First-principles data

Compound	Case	Method	Remark	Result
a-GeS2	one CH4 molecule, at one cell's bottleneck, in a ring of 12 Ge and 12 S atoms, centred 2.61 Å from the nearest atom of the undisturbed glass, closest contact H to S 2.55 Å, at the transition state	r2SCAN+rVV10	a learned potential made the glass	13th highest guest harmonic frequency in the frozen-host approximation 160 cm⁻¹; 14th highest guest harmonic frequency in the frozen-host approximation 150 cm⁻¹
a-TiSi2O6	one Xe atom, at one cell's bottleneck, in a ring of 2 Ti, 5 Si and 7 O atoms, centred 1.53 Å from the nearest atom of the undisturbed glass, closest contact Xe to Ti 2.74 Å, at the transition state	r2SCAN+rVV10	a learned potential made the glass; bonds of the glass change	ω_harm of the guest (highest mode, fixed host) 170 cm⁻¹; harmonic vibrational frequency of the guest's 2nd highest mode with the glass atoms frozen 120 cm⁻¹
a-SnO2	one N2 molecule, static structure, most stable location in one simulation box, center-to-nearest-atom distance in undisturbed glass: 1.36 Å, shortest contact: N···O 2.38 Å	r2SCAN+rVV10	a learned potential made the glass; bonds of the glass change; for the intact gas, which may also react with the glass	ω_harm of the guest (highest mode, fixed host) 2450 cm⁻¹; harmonic vibrational frequency of the guest's 2nd highest mode with the glass atoms frozen 350 cm⁻¹; 3rd highest harmonic frequency from the guest-only partial Hessian 280 cm⁻¹; 4th highest guest harmonic frequency in the frozen-host approximation 240 cm⁻¹; 5th highest guest harmonic frequency in the frozen-host approximation 170 cm⁻¹; 6th highest guest harmonic frequency in the frozen-host approximation 120 cm⁻¹
a-GeSe2	one CH4 molecule, guest at the saddle point, in the migration bottleneck of one glass model, centred 2.5 Å from the nearest atom before gas insertion, tightest contact H to Se 2.51 Å	r2SCAN+rVV10	a learned potential made the glass	13th highest guest harmonic frequency in the frozen-host approximation 240 cm⁻¹; 14th highest guest harmonic frequency in the frozen-host approximation 200 cm⁻¹
a-HfAl2O5	one Kr atom, at one cell's bottleneck, in a ring of 5 Al and 5 O atoms, centred 1.17 Å from the nearest atom of the undisturbed glass, closest contact Kr to Al 2.48 Å, at the transition state	r2SCAN+rVV10	a learned potential made the glass; bonds of the glass change; a lower path may be missing	ω_harm of the guest (highest mode, fixed host) 230 cm⁻¹; harmonic vibrational frequency of the guest's 2nd highest mode with the glass atoms frozen 200 cm⁻¹